Simulation summary

At the LAK on r2SCAN geometries level, an O atom (bonded to 4 In at 2.19 to 2.32 Å) in amorphous In-Ga-Zn-O (In:Ga:Zn = 10:1:1) (melt-quench model no. 5, without defects) (remark: such values missed their lab check; a learned potential made the glass) shows a quadrupole coupling C_Q of ¹⁷O of 2.71 MHz.
According to LAK on r2SCAN geometries, an O atom (bonded to 2 Ga and 2 Zn at 1.89 to 2.12 Å) in gallium zinc oxide (amorphous, 1 Ga per 5 Zn) (melt-quench model no. 3, without defects) (remark: such values missed their lab check; a learned potential made the glass; the sign means little, as η is near 1) has a quadrupole coupling C_Q of ¹⁷O of -2.07 MHz.
According to r2SCAN with semicore states, an O atom (bonded to 4 In at 2.18 to 2.35 Å) in indium gallium oxide (amorphous, 3 In per 1 Ga) (melt-quench model no. 6, without defects) (remark: such values missed their lab check; a learned potential made the glass; the sign means little, as η is near 1) has a quadrupole coupling C_Q of ¹⁷O of 2.35 MHz.
At the HSE06 on r2SCAN geometries level, an O atom (bonded to 2 Ga and 1 Zn; 2.73 Å from the defect) at an O vacancy (charge +2; the missing O was bonded to 2 Ga and 1 Zn; nearest metals Ga at 2.3 Å, Ga at 2.5 Å, Ga at 2.6 Å, Zn at 3.1 Å and Ga at 3.4 Å) in gallium zinc oxide (amorphous, 2 Ga per 1 Zn) (remark: such values missed their lab check; a learned potential made the glass) shows a quadrupole coupling C_Q of ¹⁷O of 6.18 MHz.
According to r²SCAN, an O atom (bonded to 3 In and 1 Ga; to 2 In and 2 Ga without the defect; 3.44 Å from the defect) at interstitial H (charge -1; as H on metal; nearest metals In at 1.8 Å, In at 2.0 Å, Ga at 2.7 Å, In at 3.5 Å and In at 3.6 Å) in indium gallium oxide (amorphous, 2 In per 1 Ga) (remark: such values missed their lab check; a learned potential made the glass; usually not the lowest form at this charge; includes a lasting rearrangement of the glass) has a quadrupole coupling C_Q of ¹⁷O of -2.37 MHz and a field-gradient asymmetry η of 0.51.
According to r²SCAN, an O atom (bonded to 4 In; 3.71 Å from the defect) at an O vacancy holding two H (charge +2; as one H on metal and a hydroxyl; the missing O was bonded to 2 In and 2 Zn; nearest metals Zn at 2.2 Å, In at 2.2 Å, Zn at 2.3 Å, In at 2.6 Å and In at 2.9 Å) in amorphous In-Zn oxide (In:Zn = 2:1) (remark: such values missed their lab check; a learned potential made the glass; includes a lasting rearrangement of the glass) has a quadrupole coupling C_Q of ¹⁷O of 2.22 MHz and a field-gradient asymmetry η of 0.86.
According to HSE06 on r2SCAN geometries, an O atom (bonded to 3 Ga; 2.81 Å from the defect) at an O vacancy holding two H (charge 0; as two H on metals; the missing O was bonded to 3 Ga; nearest metals Ga at 1.7 Å, Ga at 2.1 Å, Ga at 2.9 Å, Ga at 3.2 Å and Ga at 3.5 Å) in amorphous Ga2O3 (a-Ga2O3) (remark: such values missed their lab check; a learned potential made the glass) has a quadrupole coupling C_Q of ¹⁷O of 6.14 MHz.
According to LAK on r2SCAN geometries, an O atom (bonded to 1 In and 3 Ga at 1.88 to 2.33 Å) in indium gallium oxide (amorphous, 1 In per 2 Ga) (melt-quench model no. 3, without defects) (remark: such values missed their lab check; a learned potential made the glass) has a quadrupole coupling C_Q of ¹⁷O of 1.85 MHz.
At the LAK on r2SCAN geometries level, an O atom (bonded to 4 Zn; 3.43 Å from the defect) at an O vacancy (charge 0; the missing O was bonded to 4 Zn; nearest metals Zn at 1.7 Å, Zn at 1.8 Å, Zn at 1.9 Å, Zn at 2.1 Å and Zn at 3.2 Å) in amorphous In-Zn oxide (In:Zn = 1:5) (remark: such values missed their lab check; a learned potential made the glass; it may ionize in a larger cell; the sign means little, as η is near 1) shows a quadrupole coupling C_Q of ¹⁷O of -1.56 MHz.
According to LAK on r2SCAN geometries, an O atom (bonded to 2 In and 1 Zn; 3.77 Å from the defect) at an O vacancy with two H 4.3 Å away (charge 0; as two H on metals; the missing O was bonded to 4 In; the metals nearest to the vacant site are In at 2.2 Å, In at 2.7 Å, In at 2.7 Å, In at 2.9 Å and Zn at 3.0 Å) in indium zinc oxide (amorphous, 1 In per 2 Zn) (remark: such values missed their lab check; a learned potential made the glass; includes a lasting rearrangement of the glass) has a quadrupole coupling C_Q of ¹⁷O of 3.68 MHz.
According to r²SCAN, an O atom (bonded to 3 In and 1 Zn; 3.11 Å from the defect) at interstitial H (charge +1; as a hydroxyl; nearest metals In at 2.6 Å, Ga at 2.7 Å, In at 2.7 Å, In at 2.9 Å and In at 3.0 Å) in amorphous In-Ga-Zn-O (In:Ga:Zn = 3:1:1) (remark: such values missed their lab check; a learned potential made the glass) has a quadrupole coupling C_Q of ¹⁷O of 2.19 MHz and a field-gradient asymmetry η of 0.15.
At the r²SCAN level, an O atom (bonded to 1 In and 2 Ga; 2.55 Å from the defect) at an O vacancy with one H 3.6 Å away (charge -1; as H on metal; the missing O was bonded to 2 In and 1 Zn; the metals nearest to the vacant site are Zn at 1.4 Å, Ga at 1.5 Å, In at 2.4 Å, Zn at 2.9 Å and Zn at 3.5 Å) in InGaZnO4 (amorphous, quench rate = 3 K/ps) (remark: such values missed their lab check; a learned potential made the glass; metals trap two of the electrons, and in HSE06 such forms are almost never as stable as charge +1) shows a quadrupole coupling C_Q of ¹⁷O of 5.25 MHz and a field-gradient asymmetry η of 0.55.
According to LAK on r2SCAN geometries, an O atom (bonded to 1 In and 2 Ga; 3.41 Å from the defect) at interstitial H (charge -1; as H on metal; nearest metals Zn at 1.8 Å, In at 1.9 Å, Ga at 2.9 Å, Zn at 2.9 Å and In at 3.1 Å) in amorphous In-Ga-Zn-O (In:Ga:Zn = 1:4:1) (remark: such values missed their lab check; a learned potential made the glass; usually not the lowest form at this charge) has a quadrupole coupling C_Q of ¹⁷O of 5.45 MHz.
According to r2SCAN with semicore states, an O atom (bonded to 2 In and 1 Ga at 1.91 to 2.41 Å) in amorphous In-Ga-Zn oxide (In:Ga:Zn = 2:1:3) (defect-free, quenched sample 5) (remark: such values missed their lab check; a learned potential made the glass) has a quadrupole coupling C_Q of ¹⁷O of 5.77 MHz.
According to r2SCAN with semicore states, an O atom (bonded to 1 In and 2 Ga at 1.85 to 2.12 Å) in indium gallium oxide (amorphous, 1 In per 5 Ga) (melt-quench model no. 7, without defects) (remark: such values missed their lab check; a learned potential made the glass) has a quadrupole coupling C_Q of ¹⁷O of 5.68 MHz.
According to LAK on r2SCAN geometries, an O atom (bonded to 2 Ga and 1 Zn; 2.68 Å from the defect) at an O vacancy (charge +2; the missing O was bonded to 2 Ga and 2 Zn; nearest metals Ga at 2.2 Å, Ga at 2.4 Å, Zn at 2.5 Å, Zn at 2.8 Å and Ga at 3.4 Å) in gallium zinc oxide (amorphous, 5 Ga per 1 Zn) (remark: such values missed their lab check; a learned potential made the glass) has a quadrupole coupling C_Q of ¹⁷O of 6.13 MHz.
According to LAK on r2SCAN geometries, an O atom (bonded to 1 In and 2 Ga; 3.29 Å from the defect) at an O vacancy holding one H (charge +1; as H on metal; the missing O was bonded to 2 In and 2 Ga; nearest metals In at 2.1 Å, Ga at 2.2 Å, Ga at 2.4 Å, In at 2.5 Å and Zn at 2.9 Å) in amorphous In-Ga-Zn-O (In:Ga:Zn = 2:3:1) (remark: such values missed their lab check; a learned potential made the glass) has a quadrupole coupling C_Q of ¹⁷O of 5.32 MHz.
At the r²SCAN level, an O atom (bonded to 2 In and 1 Zn; to 3 In and 1 Zn without the defect; 3.47 Å from the defect) at an O vacancy (charge 0; the missing O was bonded to 4 In; nearest metals In at 1.9 Å, In at 2.3 Å, In at 2.5 Å, In at 2.7 Å and Zn at 3.1 Å) in amorphous In-Zn oxide (In:Zn = 5:1) (remark: such values missed their lab check; a learned potential made the glass; it may ionize in a larger cell) shows a quadrupole coupling C_Q of ¹⁷O of 3.71 MHz and a field-gradient asymmetry η of 0.87.
At the r²SCAN level, an O atom (bonded to 2 Ga and 1 Zn; 3.72 Å from the defect) at an O vacancy (charge +2; the missing O was bonded to 3 Ga; nearest metals Ga at 1.8 Å, Ga at 1.8 Å, Ga at 2.3 Å, Zn at 3.3 Å and Zn at 3.4 Å) in amorphous Ga-Zn oxide (Ga:Zn = 1:1) (remark: such values missed their lab check; a learned potential made the glass; includes a lasting rearrangement of the glass) shows a quadrupole coupling C_Q of ¹⁷O of 4.74 MHz and a field-gradient asymmetry η of 0.52.
At the HSE06 on r2SCAN geometries level, an O atom (bonded to 2 In and 1 Ga; 3.48 Å from the defect) at an O vacancy (charge 0; the missing O was bonded to 2 In and 1 Zn; nearest metals In at 1.9 Å, Zn at 2.3 Å, Zn at 2.6 Å, In at 2.7 Å and Zn at 3.2 Å) in amorphous In-Ga-Zn-O (In:Ga:Zn = 2:1:2) (remark: such values missed their lab check; a learned potential made the glass; it may ionize in a larger cell) shows a quadrupole coupling C_Q of ¹⁷O of 5.38 MHz.
According to HSE06 on r2SCAN geometries, an O atom (bonded to 1 In and 2 Ga; 3.68 Å from the defect) at an O vacancy holding one H (charge +1; as H on metal; the missing O was bonded to 1 In and 2 Ga; nearest metals Ga at 1.8 Å, Ga at 2.2 Å, In at 3.3 Å, In at 3.4 Å and Ga at 3.5 Å) in amorphous In-Ga-Zn-O (In:Ga:Zn = 1:2:1) (remark: such values missed their lab check; a learned potential made the glass) has a quadrupole coupling C_Q of ¹⁷O of 5.64 MHz.
At the r²SCAN level, an O atom (bonded to 2 In and 1 Zn; to 2 In and 2 Zn without the defect; 1.51 Å from the defect) at interstitial H (charge -1; as a hydroxyl; nearest metals Zn at 2.2 Å, Zn at 2.4 Å, In at 2.5 Å, Zn at 2.7 Å and In at 2.7 Å) in amorphous In-Ga-Zn-O (In:Ga:Zn = 5:1:6) (remark: such values missed their lab check; a learned potential made the glass; it may ionize in a larger cell; metals trap two of the electrons, and in HSE06 such forms are almost never as stable as charge +1) shows a quadrupole coupling C_Q of ¹⁷O of 2.81 MHz and a field-gradient asymmetry η of 0.75.
At the r²SCAN level, an O atom (bonded to 2 Ga and 1 Zn; 3.66 Å from the defect) at an O vacancy with one H 3.1 Å away (charge -1; as H on metal; the missing O was bonded to 2 Ga and 1 Zn; the metals nearest to the vacant site are In at 1.8 Å, Zn at 2.1 Å, Ga at 2.7 Å, In at 3.0 Å and Ga at 3.1 Å) in amorphous In-Ga-Zn oxide (In:Ga:Zn = 1:1:2) (remark: such values missed their lab check; a learned potential made the glass; it may ionize in a larger cell; metals trap two of the electrons, and in HSE06 such forms are almost never as stable as charge +1) shows a quadrupole coupling C_Q of ¹⁷O of 4.92 MHz and a field-gradient asymmetry η of 0.14.
According to r2SCAN with semicore states, an O atom (bonded to 1 Ga and 2 Zn at 1.83 to 1.95 Å) in gallium zinc oxide (amorphous, 1 Ga per 2 Zn) (melt-quench model no. 3, without defects) (remark: such values missed their lab check; a learned potential made the glass; the sign means little, as η is near 1) has a quadrupole coupling C_Q of ¹⁷O of 4.40 MHz.
At the LAK on r2SCAN geometries level, an O atom (bonded to 1 In and 2 Ga; to 2 In and 2 Ga without the defect; 2.55 Å from the defect) at an O vacancy with one H 3.3 Å away (charge -1; as H on metal; the missing O was bonded to 1 In and 2 Ga; the metals nearest to the vacant site are In at 1.5 Å, Ga at 1.7 Å, Ga at 2.7 Å, Ga at 3.5 Å and In at 3.7 Å) in indium gallium oxide (amorphous, 1 In per 1 Ga) (remark: such values missed their lab check; a learned potential made the glass; metals trap two of the electrons, and in HSE06 such forms are almost never as stable as charge +1; the sign means little, as η is near 1) shows a quadrupole coupling C_Q of ¹⁷O of -3.89 MHz.
At the r²SCAN level, an O atom (bonded to 2 In and 1 Ga; 3.84 Å from the defect) at an O vacancy (charge +2; the missing O was bonded to 2 In and 1 Ga; nearest metals Ga at 2.3 Å, In at 2.5 Å, In at 2.6 Å, Zn at 2.9 Å and In at 3.1 Å) in amorphous In-Ga-Zn-O (In:Ga:Zn = 3:2:1) (remark: such values missed their lab check; a learned potential made the glass) shows a quadrupole coupling C_Q of ¹⁷O of 4.81 MHz and a field-gradient asymmetry η of 0.14.